formula, symmetry, system, expt., method, result
trigonal HfTiCAs, P3̄m1, -, -, r2SCAN, DOS(EF) 0.60 per eV per atom
rhombohedral CaPuO₄ (calcium plutonium oxide), R3̄m, -, -, r2SCAN, VB effective density of states at 300 K 3.4e+19 cm^-3; VB1–VB2 splitting in the spin channel of the VBM 0.91 eV; separation of the valence-band edges of the two spin channels 1.08 eV
orthorhombic NaBa₃Y₃Si₆O₂₀, Ama2, -, -, HSE06, computed band gap 6.48 eV
tetragonal Nb-Pd-Ga compound NbPdGa, I4mm, -, -, r2SCAN, Bader partial charge averaged over Nb sites 0.79 e; Bader partial charge averaged over Pd sites -0.79 e; Bader partial charge averaged over Ga sites 0.00 e
orthorhombic Mg-Zr compound Mg₂Zr, Cmcm, -, -, r2SCAN, Bader partial charge averaged over Mg sites 0.59 e; Bader partial charge averaged over Zr sites -1.18 e
orthorhombic LaF₃ (lanthanum fluoride), Pmmn, -, "LaF3 (P-3c1): refractive index = 1.6 (single crystal, at 550 nm, birefringent)", r2SCAN shifted to the HSE06 gap, long-wavelength index of refraction 1.64; electronic contribution to the dielectric constant 2.70; index of refraction n for 589 nm light 1.65; birefringence Δn at long wavelengths 0.023; Δn at 589 nm 0.024; Abbe number (νd) 96
monoclinic TlYBr₄ (thallium yttrium bromide), C2/m, -, -, r2SCAN+rVV10, distance to the convex hull 57 meV per atom; energy of cohesion 3.81 eV per atom; theoretical density 4.88 g/cm³; formation energy E_f calculated with spin–orbit coupling (SOC) -1.679 eV per atom
tetragonal Ba-Ru-Zn-Ga compound BaRuZn₂Ga, P4/mmm, -, -, r2SCAN, atomic volume 23.0 Å³/atom
rhombohedral Mg-Ag-Zn compound Mg₂AgZn₁₆, R3m, -, -, r2SCAN, bulk modulus B 85 GPa
Na3MoO4Cl, P4/nmm, -, -, r2SCAN, avg. Bader vol. (Na) 8.6 Å3; avg. Bader vol. (Mo) 11.3 Å3; avg. Bader vol. (O) 19.2 Å3; avg. Bader vol. (Cl) 33.3 Å3
Gd2CI, P63/mmc, -, -, r2SCAN, computed band gap 0.00 eV
C14H8Br2, P21, -, -, r2SCAN + SOC, hole-band spin splitting 1 meV; CB spin splitting 0.00 meV
cubic Ag₄BiSb (silver bismuth antimonide), F4̄3m, 121Sb Mössbauer spectrum, -, r2SCAN, chemical isomer shift of antimony with respect to InSb -4.53 mm/s; Sb quadrupole coupling constant 0.00 mm/s
trigonal ordered RbYTe₁.₅S₀.₅, P3m1, -, -, r2SCAN shifted to the HSE06 gap + SOC, n⊥c (λ = 589 nm) 2.79; refractive index nc at 589 nm 2.53
Y4Rh2In5, P2/m, -, -, r2SCAN, E_f -0.70 eV per atom
rhombohedral NaZnSc(SO₄)₃, R3c, -, -, r2SCAN shifted to the HSE06 gap, n⊥c (λ = 589 nm) 1.60; refractive index nc at 589 nm 1.61